With ωB97M-V//ωB97X-D3(BJ), we obtain for the gas-phase dissociative electron attachment e⁻ + NbH → Nb⁻ + H (remark: not checked against measurements; an atom's spin-orbit lowering may be too small) a 0 K thermochemical threshold energy of 1.96 eV.
With HSE06 on r2SCAN geometries, we obtain for a Zn atom (neighbours O at 1.95, 2.03 and 2.04 Å; H at 1.73 Å; nearest metal Zn at 2.81 Å; 1.73 Å from the defect) at an O vacancy holding one H (charge 0; as H on metal; the missing O was bonded to 1 In and 2 Zn; nearest metals Zn at 1.8 Å, Zn at 1.8 Å, In at 2.6 Å, Ga at 3.3 Å and Ga at 3.7 Å) in a-In–Ga–Zn–O with cation ratio In:Ga:Zn = 1:2:1 (remark: a learned potential made the glass; this form is never the stable one in HSE06) a s-projected atomic spin population (PAW sphere) of -0.002 electrons, a p contribution to the atom's net spin in its projector augmented-wave (PAW) sphere of 0.002 electrons and a local d spin magnetization in the PAW sphere of 0.005 electrons.
With r²SCAN, we obtain for an O atom (bonded to 1 Ga and 2 Zn; 2.98 Å from the defect) at an O vacancy holding one H (charge -1; as H on metal; the missing O was bonded to 2 Ga and 1 Zn; nearest metals Ga at 1.7 Å, Ga at 1.8 Å, Zn at 3.1 Å, Zn at 3.3 Å and In at 3.4 Å) in low-density amorphous InGaZnO4 (5.24 g/cm³) (remark: not checked against measurements; a learned potential made the glass; metals trap two of the electrons, and in HSE06 such forms are almost never as stable as charge +1; without the cell's charged background, about 0.2 eV higher per unit of positive charge; with the core hole its sign may differ) a ΔEB(O 1s, initial state) with respect to the pristine-film O average of -0.17 eV and an initial-state chemical shift of the O 1s XPS binding energy from the same atom's defect-free value of -0.03 eV.
Calculations on the N_{i} defect in ordered Hf0.5Zr0.5O2 in P-1 (an ordered alloy) with r2SCAN with HSE06 band edges (remark: a lower state may be missing; the guest may have taken a host atom's site; the host's gap may be too narrow) yield a (-/3-) level relative to the valence band maximum of 3.50 eV and a (-/3-) level's depth below the conduction band minimum of 1.87 eV.
With r²SCAN, we obtain for B1-phase AlN with In occupying 16.7% of cation sites (stress-free, one quasi-random Al40In8N48 cell) (remark: the same calculation in r2SCAN+rVV10 missed its lab check) a relative energy with respect to the wurtzite phase of 495.8 meV per formula unit.
With binary-encounter-Bethe (BEB) theory on Hartree-Fock orbitals with an ωB97M-V threshold, we obtain for gaseous BMeI2 (name: diiodo(methyl)borane) (remark: not checked against measurements) a total ionization cross section at an incident electron energy of 10 eV of 0.162 Å², a total ionization cross section at an incident electron energy of 12 eV of 1.39 Å², a total ionization cross section at an incident electron energy of 15 eV of 3.87 Å², a total ionization cross section at an incident electron energy of 20 eV of 7.60 Å², a total ionization cross section at an incident electron energy of 30 eV of 12.0 Å² and a total ionization cross section at an incident electron energy of 50 eV of 14.7 Å².
With harmonic transition-state theory on r2SCAN+rVV10//rev-vdW-DF2, we obtain for the reaction Ta(N(CH3)2)5* → Ta(N(CH3)2)4* + N(CH3)2* on N-terminated ε-TaN(10-11) (remark: the same calculation in rev-vdW-DF2 missed its lab check on barriers; no saddle, as the path falls straight to the products) a 300 °C reverse rate constant per site at unit coverages, log10(k/s⁻¹) of -9.8 and a log10 of the reactive sticking probability at 300 °C of 0.0.
Calculations on Sb on Te's site in α-TeO2 in P41212 (with the pure elements as reservoirs) with r2SCAN with HSE06 band edges (remark: not checked against measurements) yield a formation energy with the Fermi level at midgap of -0.70 eV and an energetically most favorable charge state, Fermi level halfway between VBM and CBM of -1 e.
With r²SCAN, we obtain for the V_{Al} defect in sapphire (Al2O3) (net spin 2 μB at charge -1 and 1 μB at charge -2, in a metastable form at charge -1) (remark: less sure for a partly filled level; from an extrapolated curve; such barriers missed their lab check, and real ones can be far lower) a classical hole-capture energy barrier from the crossing of the configuration-coordinate curves, initial charge -2 of 0.10 eV.
Calculations on a Si atom (bonded to 4 O at 1.58 to 1.61 Å; 5.4 Å into the amorphous SiO2 from the interface) in a stack of SiO2 on GaN(1-100) with PBEsol ΔSCF on HSE06 geometries (remark: atoms' shifts narrowly missed their lab check; one small model of the interface; the frozen core made Si's shifts 12% too large in test molecules) yield a Si 2p core-level shift with respect to the mean binding energy in the a-SiO2 interior of -0.19 eV, an initial-state shift ΔEB of the Si 2p level relative to its mean in the interior of the amorphous SiO2 of -0.22 eV and a total minus initial-state Si 2p core-level shift (both relative to the mean line inside the amorphous SiO2) of 0.03 eV.
Calculations on V_N defect in the interface region of Si3N4 on Si(111) (2.9 Å into the amorphous Si3N4 from interface 2, at a site bonded to 3 Si) with r²SCAN (remark: one site in one model; includes a wider rearrangement of the stack; the same calculation in HSE06 missed its lab check) yield an effective U for charge state 0 of -2.16 eV.
Calculations on the reaction O-H* + HfCl4 → O-HfCl3* + HCl (first ligand exchange) on hydroxylated bixbyite Y2O3(111), with 3.1 bridging OH per nm² (1.94 nm² cell) with ωB97M-V//r2SCAN+rVV10 (remark: r2SCAN+rVV10 missed its lab check on barriers; a barrierless path may exist; a lower path may exist; other bonds change too; the saddle may be that of another motion) yield a reverse activation barrier measured from the adsorbed final state of 0.03 eV and a max(Ej − Ei) over all states i and later states j of the reaction path, including the desorbed state of 2.05 eV.